## CaLa2CSn (P4/mmm, tetragonal)
LDA (VWN) results
density of states within about 0.4 eV of the Fermi level: 0.353 states/eV per atom

## Ca3Ga6BiSb2 (C2/m, monoclinic)
hybrid DFT (HSE06) results
density of states within about 0.4 eV of the Fermi level: 0.335 states/eV per atom

## MnV2S4 (P-1, triclinic)
DFT (r2SCAN) results
remark: not the ground state
density of states within about 0.4 eV of the Fermi level: 0.517 states/eV per atom
highest zone-centre vibration of the computed cell: 384.2 cm⁻¹
largest spin moment on one atom: 4.178 μB

## Hf2Zr4B3C (C2, monoclinic)
DFT-PBEsol results
remark: doubtful: it relaxed to a cell whose proportions differ from the given one's by over 8%
density of states within about 0.4 eV of the Fermi level: 0.621 states/eV per atom
shear modulus (Hill average): 83.27 GPa
Young's modulus (Hill average): 209.7 GPa
highest zone-centre vibration of the computed cell: 587.0 cm⁻¹
energy of mixing from HfZr2C2 and HfZr2B2 in the Immm structure: -0.523 meV/atom
Poisson's ratio (Hill average): 0.259